Crystal	Theory	Electron barrier from the first layer into the second [eV]	Hole barrier from the first layer into the second [eV]	Calculated first layer's gap [eV]	Calculated second layer's gap [eV]
Zn0.625Mg0.375S0.875Te0.125/ZnSe1−xTex (x = 0.0625) on a (001) ZnSe0.9375Te0.0625 substrate	HSE06 with spin–orbit coupling	-0.227	-0.236	2.64	2.18